Computed values

We ran r2SCAN+D3(BJ) on Cd substituting for Pt (next to 3 Pt and 3 Te) in Pt2Te3 (space group R-3m) (1 in 16) and found that its density of states within about 0.4 eV of the Fermi level is 0.322 states/eV per atom.
We ran r2SCAN meta-GGA on intermetallic BaSr2Pd2 (100) (space group Cmc21, no. 36) (film 6.7 angstroms in thickness) and found that its density of states within about 0.2 eV of the Fermi level is 0.710 states/eV per atom.
When an ultrathin sheet of AgNCO (space group P21/m, no. 11) (3-layer slab) is calculated with rVV10, the mean electron mass is 1.79 m_e.
We ran DFT-LDA on the (010) surface plane of tungsten platinum germanide WPt2Ge3 (space group Pmc21, no. 26) (film 9.3 angstroms in thickness) (remark: doubtful: it includes the strain energy of another functional's geometry) and found that its surface energy is 2.53 J/m2.
We ran BLYP on the tantalum oxide Ta2O5 (space group Cmmm, no. 65) and found that its calculated widest gap near the Fermi level is 2.260 eV and its calculated gap between filled and empty levels is 2.260 eV. Experiment gives Ta2O5 (phase not stated) a band gap of 4.0 eV (approximate).
When Mn substituting for Ni (5-fold site) in La2Ni3ZnSi4 (space group C222) (1 in 9) is calculated with r2SCAN meta-GGA, the density of states within about 0.4 eV of the Fermi level is 0.424 states/eV per atom, the spin polarisation near the Fermi level is -3.15 %, the net spin moment of the cell is 3.272 μB and the largest spin moment on one atom is 3.413 μB.
We ran ωB97X on ordered ZnS0.125Se0.875 (space group Cm, no. 8) and found that its calculated widest gap near the Fermi level is 6.796 eV and its calculated gap between filled and empty levels is 6.796 eV.
When LiCsSeO4 (space group F-43m, no. 216) is calculated with HSE06 hybrid DFT, the volume is 19.4 Å³/atom.
When Lu substituting for Ag in chalcopyrite AgInSe2 (space group I-42d) (1 in 8) is calculated with r2SCAN meta-GGA, the lattice constant a is 6.176 Å, the lattice constant c is 12.12 Å, the mean distance from the doped site to its 4 nearest neighbours is 2.687 Å and the change in volume per atom is 3.000 %.
When a neutral hafnium-on-chromium antisite defect (Hf_Cr) in hafnium zirconium chromium nitride Hf2ZrCr2N5 (space group R-3m, no. 166) (40-atom supercell, referenced to the pure elements) is calculated with r2SCAN+rVV10 (remark: doubtful: it includes the strain energy of another functional's geometry), the defect formation energy is -2.58 eV.
We ran HISS+SOC on ordered AgTe0.5S1.5 (010) (space group Cc, no. 9) (film 5.7 angstroms in thickness) and found that its calculated band gap is 2.95 eV.
We ran r2SCAN meta-GGA on intermetallic Pt2Sn (100) (space group I4/mmm, no. 139) (film 5.9 angstroms in thickness) and found that its mean distance to the nearest neighbour is 2.628 Å, its distance between the film's outermost nuclei is 4.383 Å and its shortest distance between two atoms is 2.595 Å.
When monoclinic NbTe2 is calculated with r2SCAN meta-GGA, the density of states within about 0.4 eV of the Fermi level is 0.429 states/eV per atom.
When a neutral vacancy on the cadmium sublattice (V_Cd) (site 1 of 5) in Zn2Cd5Se3Te4 (space group R3m, no. 160) (42-site supercell) is calculated with r2SCAN meta-GGA, the mean outward shift of the defect site's first shell of neighbours is -0.124 Å and the largest shift of a host atom is 0.186 Å.
When As4S3O (space group P1, no. 1) is calculated with rVV10 (remark: doubtful: the cell and its end members may not have kept one structure), the energy of mixing from AsS and AsO in the C2/m structure is 16.19 meV/atom.
We ran r2SCAN+D3(BJ) on a sheet of LiO2Cl (space group P42/ncm) (2 layers) and found that its ionization energy is 5.01 eV.
When Ge substituting for Si in V5RuSi2 (space group P-4m2) (1 in 8) is calculated with AM05, the density of states within about 0.4 eV of the Fermi level is 0.609 states/eV per atom.
When gold incorporated on the ruthenium sublattice (Au_Ru) (site 1 of 2) in platinum ruthenium nickel germanide PtRu2NiGe4 (space group Pm, no. 6) (12.5% Au substitution) is calculated with HSE06 hybrid DFT (remark: doubtful: the moment doesn't fit the electron count, so bands are partly filled on this k-mesh), the calculated gap between filled and empty levels is 0.000 eV, the net spin moment of the cell is 1.5 μB and the largest spin moment on one atom is 0.408 μB.
We ran DFT (PBEsol) on RuBa3Sb2O6 (space group P-3m1, no. 164) and found that its energy of formation is -1.79 eV/atom.
When a neutral vacancy on the niobium sublattice (V_Nb) in intermetallic NbWMo6 (space group P4/mmm, no. 123) (32-site supercell) is calculated with DFT (PBEsol), the density of states within about 0.4 eV of the Fermi level is 0.609 states/eV per atom.
We ran r2SCAN meta-GGA on the (001) surface of CrCo2 (space group Cmcm) (3.9 Å film) (remark: doubtful) and found that its density of states within about 0.2 eV of the Fermi level is 0.951 states/eV per atom, its spin polarisation near the Fermi level is 43.63 % and its largest spin moment on one atom is 2.904 μB.
We ran BEEF-vdW on intermetallic HfTa2Nb2 (10-10) (space group R-3m, no. 166) (film 10.9 angstroms in thickness) and found that its work function is 3.92 eV.
When the (100) surface of InAl2NP2 (space group Imm2) (7.5 Å film) is calculated with r2SCAN+D4, the surface energy is 1.13 J/m2.
We ran HSE06+D3(BJ) on TiBr2I (space group Cmcm, no. 63) (remark: doubtful: the cell's symmetry or starting geometry may have kept it from a lower structure) and found that its calculated band gap is 0.00 eV.
We ran MACE-MPA-0 (machine-learned potential) on a neutral vacancy on the carbon sublattice (V_C) in Fe2YLaCGe2 (space group Cm, no. 8) (28-atom supercell, referenced to the pure elements) and found that its defect formation energy is 1.67 eV.
When intermetallic VCr5W2 (space group C2, no. 5) is calculated with SevenNet-l3i5 (machine-learned potential), the transverse speed of sound in a polycrystal is 2.401 km/s and the elastic Debye temperature is 344.2 K.
When Cd3Pb4S5Te2 (space group Cm, no. 8) is calculated with PET-MAD-S 1.6 (machine-learned potential), the energy of formation is -0.61 eV/atom.
We ran r2SCAN meta-GGA on Ca3Pd2Ag (space group P4/mmm) and found that its energy of formation is -0.55 eV/atom.
When intermetallic Co3Cu (11-20) (space group R-3m, no. 166) (film 6.1 angstroms in thickness) is calculated with r2SCAN+rVV10, the density of states within about 0.2 eV of the Fermi level is 0.683 states/eV per atom, the spin polarisation near the Fermi level is -61.81 % and the largest spin moment on one atom is 2.098 μB.
We ran BEEF-vdW on intermetallic Rh2In5 (110) (space group C2/m, no. 12) (film 11.1 angstroms in thickness) (remark: doubtful: it includes the strain energy of another functional's geometry) and found that its surface energy is 0.94 J/m2.
When the (001) surface of IrBiP (space group P21/c) (5.9 Å film) is calculated with mBEEF, the work function is 4.74 eV.
When D019 Co3Mo is calculated with PBEsol+DMFT, the largest lasting moment of a d shell in the paramagnet is 0.238 μB and the largest instantaneous moment of a d shell is 1.765 μB.